First-principles data

Formula; Case; Method; Remark; Isotropic ¹¹⁵In HFCC [MHz]; ¹¹⁵In hyperfine coupling tensor principal component (smallest in magnitude) [MHz]; Principal value of A(¹¹⁵In) with the second-largest magnitude [MHz]; ¹¹⁵In hyperfine interaction along the principal axis of strongest coupling [MHz]
amorphous In-Ga-Zn-O (In:Ga:Zn = 1:1:2); "In atom (neighbours O at 2.04, 2.13, 2.15, 2.19 and 2.23 Å; H at 2.19 Å; nearest metal In at 3.06 Å; 2.19 Å from the defect) at interstitial H (charge 0; as H on metal; nearest metals Zn at 1.7 Å, In at 2.2 Å, Zn at 2.4 Å, Zn at 2.6 Å and Zn at 3.2 Å)"; HSE06 on r²SCAN geometries; "a learned potential made the glass; the structure isn't a minimum in HSE06; this method's Ga and In couplings were 30 to 70% too small in two measured radicals; the isotropic part lacks core polarization; this form is never the stable one in HSE06"; -183; -167; -190; -192
amorphous In-Zn oxide (In:Zn = 1:3); "In atom (neighbours O at 2.07, 2.10, 2.13, 2.19 and 2.27 Å; nearest metal Zn at 2.98 Å; 4.03 Å from the defect) at an O vacancy (charge +1; the missing O was bonded to 2 In and 2 Zn; nearest metals Zn at 1.8 Å, In at 2.1 Å, Zn at 2.2 Å, In at 2.9 Å and Zn at 3.0 Å)"; HSE06 on r²SCAN geometries; "not checked against measurements; a learned potential made the glass; it may ionize in a larger cell; this method's Ga and In couplings were 30 to 70% too small in two measured radicals; the isotropic part lacks core polarization; this form is never the stable one in HSE06"; 57.7; 56.0; 56.4; 60.7
amorphous In-Ga-Zn-O (In:Ga:Zn = 1:2:1); "In atom (neighbours O at 2.09, 2.13, 2.14, 2.20 and 2.27 Å; nearest metal Zn at 3.22 Å; 3.78 Å from the defect) at an O vacancy (charge +1; the missing O was bonded to 3 In and 1 Ga; nearest metals In at 2.4 Å, In at 2.4 Å, In at 2.6 Å, Ga at 2.9 Å and Zn at 3.1 Å)"; r²SCAN; "not checked against measurements; a learned potential made the glass; it may ionize in a larger cell; this method's Ga and In couplings were 30 to 70% too small in two measured radicals; the isotropic part lacks core polarization; this form is never the stable one in HSE06"; 130; 129; 130; 131
amorphous In-Ga-Zn-O (In:Ga:Zn = 2:1:2); "In atom (neighbours O at 2.09, 2.14, 2.17, 2.18, 2.29 and 2.29 Å; nearest metal Ga at 3.10 Å; 4.94 Å from the defect) at an O vacancy (charge +1; the missing O was bonded to 1 In, 1 Ga and 1 Zn; nearest metals Ga at 1.9 Å, Zn at 2.1 Å, Zn at 2.6 Å, In at 3.0 Å and Ga at 3.7 Å)"; r²SCAN; "not checked against measurements; a learned potential made the glass; this method's Ga and In couplings were 30 to 70% too small in two measured radicals; the isotropic part lacks core polarization; this form is never the stable one in HSE06"; 75.2; 71.9; 72.2; 81.5
amorphous In-Ga-Zn-O (In:Ga:Zn = 3:2:1); "In atom (neighbours O at 2.10, 2.11, 2.14, 2.19, 2.20 and 2.33 Å; nearest metal Ga at 3.01 Å; 4.39 Å from the defect) at interstitial H (charge 0; as H on metal; nearest metals Zn at 1.7 Å, Zn at 2.3 Å, Ga at 2.9 Å, Ga at 3.2 Å and Ga at 3.3 Å)"; r²SCAN; "a learned potential made the glass; the structure isn't a minimum in HSE06; this method's Ga and In couplings were 30 to 70% too small in two measured radicals; the isotropic part lacks core polarization; this form is never the stable one in HSE06"; 25.3; 20.9; 21.8; 33.2
InGaZnO₄ (amorphous, quench rate = 3 K/ps); "In atom (neighbours O at 2.11, 2.16, 2.17 and 2.25 Å; nearest metal Zn at 2.90 Å; 4.98 Å from the defect) with the most spin in its sphere at an O vacancy holding one H (charge 0; as H on metal; the missing O was bonded to 1 In, 1 Ga and 1 Zn; nearest metals Zn at 1.7 Å, In at 2.0 Å, Ga at 2.4 Å, Ga at 3.4 Å and Ga at 3.6 Å)"; r²SCAN; "not checked against measurements; a learned potential made the glass; this method's Ga and In couplings were 30 to 70% too small in two measured radicals; the isotropic part lacks core polarization; this form is never the stable one in HSE06"; 2325; 2258; 2266; 2451
amorphous In-Ga-Zn-O (In:Ga:Zn = 1:3:2); "In atom (neighbours O at 2.09, 2.14, 2.16, 2.17 and 2.26 Å; nearest metal Zn at 3.03 Å; 5.8 Å from the defect) at an O vacancy holding one H (charge 0; as H on metal; the missing O was bonded to 2 Ga and 1 Zn; nearest metals Ga at 1.7 Å, Zn at 2.0 Å, Ga at 2.8 Å, Ga at 3.3 Å and Ga at 3.3 Å)"; r²SCAN; "not checked against measurements; a learned potential made the glass; it may ionize in a larger cell; this method's Ga and In couplings were 30 to 70% too small in two measured radicals; the isotropic part lacks core polarization; this form is never the stable one in HSE06"; 71.2; 70.6; 71.3; 71.8
amorphous In-Ga-Zn-O (In:Ga:Zn = 1:1:4); "In atom (neighbours O at 2.07, 2.12, 2.13, 2.16 and 2.29 Å; nearest metal Zn at 3.11 Å; 5.38 Å from the defect) at an O vacancy holding one H (charge 0; as H on metal; the missing O was bonded to 2 Ga and 2 Zn; nearest metals Zn at 1.4 Å, Ga at 1.9 Å, Ga at 2.3 Å, Zn at 2.6 Å and Zn at 3.0 Å)"; r²SCAN; "not checked against measurements; a learned potential made the glass; this method's Ga and In couplings were 30 to 70% too small in two measured radicals; the isotropic part lacks core polarization; this form is never the stable one in HSE06"; -36.3; -34.9; -35.2; -38.7
amorphous In-Zn oxide (In:Zn = 1:1); "In atom (neighbours O at 2.07, 2.11, 2.12, 2.17 and 2.32 Å; nearest metal Zn at 3.05 Å; 4.99 Å from the defect) at an O vacancy (charge +1; the missing O was bonded to 2 In and 1 Zn; nearest metals In at 2.0 Å, Zn at 2.1 Å, In at 2.2 Å, In at 3.1 Å and In at 3.3 Å)"; r²SCAN; "not checked against measurements; a learned potential made the glass; it may ionize in a larger cell; this method's Ga and In couplings were 30 to 70% too small in two measured radicals; the isotropic part lacks core polarization; this form is never the stable one in HSE06"; 65.7; 63.8; 64.2; 69.0
amorphous In-Ga-Zn-O (In:Ga:Zn = 3:1:2); "In atom (neighbours O at 2.13, 2.16, 2.22, 2.26 and 2.36 Å; nearest metal Zn at 3.09 Å; 2.0 Å from the defect) with the most spin in its sphere at an O vacancy (charge +1; the missing O was bonded to 1 In and 2 Zn; nearest metals In at 2.0 Å, Zn at 2.1 Å, Zn at 2.2 Å, In at 3.3 Å and Ga at 3.5 Å)"; HSE06 on r²SCAN geometries; "not checked against measurements; a learned potential made the glass; this method's Ga and In couplings were 30 to 70% too small in two measured radicals; the isotropic part lacks core polarization; this form is never the stable one in HSE06"; 2923; 2847; 2851; 3072
amorphous In-Zn oxide (In:Zn = 2:1); "In atom (neighbours O at 2.07, 2.15, 2.20, 2.20, 2.24 and 2.29 Å; nearest metal In at 3.00 Å; 3.66 Å from the defect) at an O vacancy (charge +1; the missing O was bonded to 2 In and 2 Zn; nearest metals In at 1.8 Å, Zn at 2.3 Å, Zn at 2.6 Å, In at 2.6 Å and Zn at 3.3 Å)"; r²SCAN; "not checked against measurements; a learned potential made the glass; it may ionize in a larger cell; this method's Ga and In couplings were 30 to 70% too small in two measured radicals; the isotropic part lacks core polarization; this form is never the stable one in HSE06"; 117; 113; 113; 125
amorphous In-Ga-Zn-O (In:Ga:Zn = 1:4:1); "In atom (neighbours O at 2.08, 2.10, 2.12, 2.18, 2.21 and 2.51 Å; nearest metal Ga at 2.80 Å; 2.24 Å from the defect) at an O vacancy (charge +1; the missing O was bonded to 1 In and 2 Ga; nearest metals Ga at 1.5 Å, Ga at 1.8 Å, In at 2.2 Å, Ga at 3.4 Å and In at 3.4 Å)"; LAK on r²SCAN geometries; "not checked against measurements; a learned potential made the glass; the isotropic part lacks core polarization; this form is never the stable one in HSE06"; -42.2; -41.0; -42.0; -43.5
amorphous In-Ga-Zn-O (In:Ga:Zn = 5:1:6); "In atom (neighbours O at 2.03, 2.04, 2.14, 2.26 and 2.33 Å; nearest metal Zn at 2.93 Å; 2.46 Å from the defect) at an O vacancy holding one H (charge 0; as H on metal; the missing O was bonded to 3 In and 1 Zn; nearest metals Zn at 1.9 Å, In at 2.5 Å, Zn at 2.6 Å, In at 2.6 Å and In at 2.8 Å)"; HSE06 on r²SCAN geometries; "not checked against measurements; a learned potential made the glass; the structure isn't a minimum in HSE06; it may ionize in a larger cell; this method's Ga and In couplings were 30 to 70% too small in two measured radicals; the isotropic part lacks core polarization; this form is never the stable one in HSE06"; 226; 221; 222; 234
amorphous indium zinc oxide with an atomic In:Zn ratio of 5:1; "In atom (neighbours O at 2.10, 2.13, 2.13, 2.18 and 2.19 Å; H at 2.12 Å; nearest metal Zn at 3.07 Å; 2.12 Å from the defect) at interstitial H (charge 0; as H on metal; nearest metals In at 2.0 Å, In at 2.1 Å, Zn at 3.1 Å, In at 3.2 Å and In at 3.5 Å)"; r²SCAN; "a learned potential made the glass; the structure isn't a minimum in HSE06; this method's Ga and In couplings were 30 to 70% too small in two measured radicals; the isotropic part lacks core polarization; this form is never the stable one in HSE06"; -278; -251; -287; -295
amorphous In-Ga-Zn-O (In:Ga:Zn = 4:2:3); "In atom (neighbours O at 2.07, 2.07, 2.10 and 2.16 Å; nearest metal In at 3.09 Å; 2.15 Å from the defect) at an O vacancy (charge +1; the missing O was bonded to 2 In and 1 Zn; nearest metals In at 2.0 Å, Zn at 2.1 Å, In at 2.2 Å, Ga at 3.5 Å and In at 3.5 Å)"; r²SCAN; "not checked against measurements; a learned potential made the glass; it may ionize in a larger cell; this method's Ga and In couplings were 30 to 70% too small in two measured radicals; the isotropic part lacks core polarization; this form is never the stable one in HSE06"; 1094; 1069; 1072; 1141
amorphous In-Ga-Zn-O (In:Ga:Zn = 4:1:1); "In atom (neighbours O at 2.04, 2.08, 2.09 and 2.09 Å; H at 2.21 Å; nearest metal Zn at 3.12 Å; 2.21 Å from the defect) at interstitial H (charge 0; as H on metal; nearest metals Zn at 2.0 Å, In at 2.2 Å, Zn at 2.6 Å, In at 2.8 Å and In at 3.1 Å)"; r²SCAN; "a learned potential made the glass; the structure isn't a minimum in HSE06; this method's Ga and In couplings were 30 to 70% too small in two measured radicals; the isotropic part lacks core polarization; this form is never the stable one in HSE06"; -307; -286; -315; -320